Computed values

Q: What does DFT (r2SCAN) give for Al4 V5(110) surface (I4/mmm) (t<sub>film</sub> = 12.2 Å)?
A: The theoretical E<sub>g</sub> is 0.00 eV.

Q: What does HSE03 give for neutral Xe in an interstitial position in F6 K1 Na1 Ti1 (P312) (27-site supercell)?
A: The theoretical widest DOS gap near the Fermi level E<sub>F</sub> is 5.438 eV and the theoretical electronic gap between occupied and empty levels is 5.438 eV.

Q: What does hybrid DFT (HSE06) give for Au3InSnBi (R3)?
A: The density of states N(E) averaged over approximately E<sub>F</sub> ± 0.4 eV is 0.365 states/eV per atom.

Q: What does DFT-PBEsol give for Pb substituting for Ti (10-fold site) in Ti3Cu4 (I4/mmm) (1 in 15)?
A: The density of states N(E) averaged over approximately E<sub>F</sub> ± 0.4 eV is 0.498 states/eV per atom, the net μ<sub>spin</sub> per cell is 0.000 μ_B and the maximum local spin moment is 0.000 μ_B.

Task: estimate the DFT-PBEsol result for Co2 Fe1 Si2 (Pmma).
Answer: formation energy per atom -0.45 eV per atom

Task: estimate the HSE12 result for Ag1 Co4 Se8(001) surface (F-43m) (t<sub>film</sub> = 5.0 Å) (remark: doubtful: the cells may be in different spin or electronic states, so their differences needn't come from the stated change).
Answer: density of states N(E) averaged over approximately E<sub>F</sub> ± 0.2 eV 0.351 states/eV per atom

Q: What does r2SCAN+SOC give for Ag1 Ba2 Sr1(100) surface (Pnma) (t<sub>film</sub> = 8.5 Å)?
A: The vacuum work function is 2.21 eV.

Task: estimate the r2SCAN+D3(BJ)+SOC result for Ca1 P1 Pt1 (P-6m2) (remark: doubtful: it includes the strain energy of another functional's geometry).
Answer: formation energy per atom -1.25 eV per atom

Task: estimate the LAK result for C-site N (site 6 of 7) in C7 Si5 Ti2 (R3m) (14.3% N substitution) (remark: doubtful).
Answer: net μ<sub>spin</sub> per cell 0.309 μ_B and maximum local spin moment 0.302 μ_B

Q: What does hybrid DFT (HSE06) give for L12 TiAl<sub>3</sub>?
A: The density of states N(E) averaged over approximately E<sub>F</sub> ± 0.2 eV is 0.436 states/eV per atom and the mean carrier speed at the Fermi energy is 6.800 10⁵ m/s.

Q: What does hybrid DFT (HSE06) give for InGa2P3 (C2)?
A: The theoretical smallest direct gap is 2.136 eV.

Q: What does r2SCAN+D3(BJ) give for a neutral S vacancy (next to 1 W and 2 Zr) in Mo1 S8 W1 Zr2 (Pmm2) (24-site supercell)?
A: The density of states N(E) averaged over approximately E<sub>F</sub> ± 0.4 eV is 0.437 states/eV per atom.